{"compound": "stibiotantalite (TaSbO4)", "method": "Meep, on r2SCAN+rVV10 with the gap of HSE06", "193 nm extinction ratio as a wire-grid polarizer [dB]": 35.1, "wire-grid polarizer transmittance at 193 nm [%]": 24}
{"compound": "Ru2TiSc", "space_group": "P4/mmm", "system": "(2 1 2) surface plane", "method": "GGA-PBEsol", "surface energy σ [J/m^2]": 2.6}
{"compound": "InGe3Te", "space_group": "P6_3mc", "method": "r2SCAN+rVV10", "E_f [eV atom⁻¹]": -0.1}
{"compound": "MoO(SO4)", "space_group": "P4/n", "method": "r2SCAN+U", "theoretical band-gap energy [eV]": 1.7}
{"compound": "Cu3GaTe2I2", "space_group": "P-4m2", "method": "r2SCAN with the gap of HSE06, with independent particles", "film k at 248 nm": 1.70, "optical constant n of the film at a wavelength of 248 nm": 2.88}
{"compound": "CuInSiTe4", "space_group": "I-4", "method": "HSE", "theoretical direct band gap [eV]": 1.82}
{"compound": "InSn3", "space_group": "P-4m2", "method": "r²SCAN", "mass density [g cm⁻³]": 5.53, "energy relative to competing phases [meV/atom]": 69, "E_coh [eV atom⁻¹]": 2.98, "total DOS at the Fermi energy [per eV per atom]": 0.37}
{"compound": "Al2MgSiO6", "space_group": "R3", "system": "temperature: 300, grain: 20", "method": "r²SCAN", "r2SCAN Boltzmann-transport lattice thermal conductivity κl along the best-conducting direction at 300 K [W m⁻¹ K⁻¹]": 24.83, "mean κ_lat at 300 K with no phonon–isotope scattering (r2SCAN phonon BTE) [W m⁻¹ K⁻¹]": 24.42, "proportion of heat-carrying phonon scattering due to four-phonon interactions in an r2SCAN BTE calculation at 300 K [%]": 2.5, "Λ at κ_cum/κL = 0.5 (r2SCAN phonon BTE, 300 K) [nm]": 55.0, "lattice contribution to the thermal conductivity along a at 300 K (Boltzmann transport, r2SCAN functional) [W m⁻¹ K⁻¹]": 24.83, "r2SCAN lattice thermal conductivity κL in the b direction at 300 K from the phonon Boltzmann equation [W m⁻¹ K⁻¹]": 24.83}
{"compound": "SnBaLi2S4", "space_group": "I-42m", "method": "r2SCAN+rVV10", "K0 [GPa]": 42}
{"compound": "CuAu-ordered GaAlAs2", "space_group": "P-4m2", "system": "temperature: 300", "experiment": "Al0.5Ga0.5As (alloy, F-43m): thermal conductivity 11 W/(m K) (alloy)", "method": "Boltzmann equation in r2SCAN", "κl,avg at T = 300 K (r²SCAN) [W m⁻¹ K⁻¹]": 43.4, "r2SCAN BTE phonon thermal conductivity κph in the direction of poorest heat conduction at 300 K [W m⁻¹ K⁻¹]": 38.89, "κL anisotropy (max/min) at 300 K from the r²SCAN phonon BTE": 1.17, "mean relative spectral width of the phonon modes at 300 K from Boltzmann transport theory at the r²SCAN level [%]": 0.33, "coherence fraction κC/(κP + κC) at 300 K from r2SCAN BTE calculations [%]": 0.06}
{"compound": "GaLiSi2As4", "space_group": "I-4", "method": "r2SCANh, of the electrons alone, at long wavelengths", "double refraction": 0.022, "n": 3.129}
{"compound": "Be8Ni4Co", "space_group": "P2/m", "method": "r²SCAN", "mass density [g cm⁻³]": 5.48, "energy relative to competing phases [meV/atom]": 49, "E_coh [eV atom⁻¹]": 4.45, "total DOS at the Fermi energy [per eV per atom]": 0.32}
{"compound": "W6O15N", "space_group": "Pm", "system": "substrate: Si(001)", "method": "r²SCAN", "misfit strain for the best simple lattice match to Si(001) [%]": 1.6, "minimum matching area on Si(001) within 2% lattice mismatch [Å²]": 30}
{"compound": "SrLiP", "space_group": "P6_3/mmc", "method": "r2SCAN, of the electrons alone, at long wavelengths", "double refraction": 0.240, "n": 2.641}
{"compound": "TiGeTe", "space_group": "P4/nmm", "method": "r2SCAN+rVV10", "E_f [eV atom⁻¹]": -0.6}
{"compound": "L12 Ni3Mn", "space_group": "Pm-3m", "experiment": "saturation moment per atom 1.02 μB (Cu3Au type (L1_2))", "method": "r²SCAN", "total magnetic moment per atom [μ_B/atom]": 1.4}